Cu3Nb7O19 in R-3c, #167 was studied in r2SCAN+U, where its volume equals 11.8 Å^3/atom.

Within r2SCAN, WMn3Si4 in R3, #146 is found to have a volume of 12.9 Å^3/atom.

Within HSE06, Bi4AlGe4O14(AsO4) in P-1 is found to have a volume of 15.3 Å^3/atom.

Zr4P2Te3 in P-3m1 was studied in r2SCAN+rVV10, where its volume equals 23.7 Å^3/atom.

CsTa14Nb4W16S4 in P4/mmm, #123 was studied in r2SCAN, where its volume equals 18.1 Å^3/atom.

Zr3O3N2 in Cmcm was studied in r2SCAN, where its volume equals 14.3 Å^3/atom.

Nb2Mn2FeAl in Cmcm, #63 was studied in r2SCAN, where its volume equals 14.1 Å^3/atom.

Within r2SCAN, Hf9C6As4 in P-3m1, #164 is found to have a volume of 15.1 Å^3/atom.

Within r2SCAN, Gd3AlO6 in Cmc21 is found to have a volume of 13.6 Å^3/atom.

NiCu6Ge in P4/mmm was studied in HSE06, where its volume equals 12.1 Å^3/atom.

LaIr2Ga3 in P6/mmm, #191 was studied in r2SCAN, where its volume equals 18.1 Å^3/atom.

Ti9VB2Sb6 in P312, #149 was studied in PBEsol, where its volume equals 16.1 Å^3/atom.